First-principles data

GGA-PBEsol predicts that Sr2Nb2O7 (Fd-3m) has a G-modulus of 94 GPa and a Young's modulus (Y) of 234 GPa.
r2SCAN+U gives Cu3Al2IrO6 (C2/m) an enthalpy of formation of -1.79 eV/atom.
BEEF-vdW, on RPBE's structures predicts that a (112̄1) slab of Fe2P-type Pt₂Ge has a ΔE_ads of O* (DFT, BEEF-vdW) of 1.32 eV, an adsorption energy ΔE_ads of OH calculated with the BEEF-vdW functional of 0.17 eV and an oxygen adsorption energy minus OH adsorption energy calculated with the BEEF-vdW functional of 1.15 eV.
HSE gives Ba₃NdInO₆ (R3̄c) a volumetric mass density of 6.62 g cm⁻³ and an energy above the convex hull of competing phases of -21 meV atom⁻¹.
r2SCAN+U ΔSCF, scaled to measurement predicts that BaCa4Si2N6 (C2/c) has an estimated energy of the first Ce³⁺ 4f–5d absorption band of 1.79 eV.
r²SCAN gives a (112) slab of Pt₃Sn (I4/mmm) a work function Φ of 5.10 eV.
r²SCAN gives Be₄Al₆O₁₂S (I4̄3m) a V/N of 11.1 Å3/atom.
HSE predicts that SrBeF₄ (I4₁/a) has a calculated Eg (direct) of 10.08 eV.
r²SCAN gives WNi₉Pt₂ (Immm) a site magnetic moment (max.) of 0.86 μB, a net magnetization of 0.41 T, a spin polarization ratio at the Fermi energy (absolute value) of 71 % and an energy change from FM to the most stable non-FM ordering of 8 meV per magnetic atom.
r²SCAN predicts that the (111) surface of ScNb4Ge3 (I4/mcm) has a surface energy σ of 1.77 J m-2.
GGA-PBEsol predicts that ScGe₂ (Cmcm) has an average formation energy E_f for a vacancy set of 1.50 eV.
DD-r2SCANH with spin-orbit coupling gives BaAg₂SnS₄ (I222) a DD-r2SCANH minimum direct gap minus fundamental gap of 0.51 eV.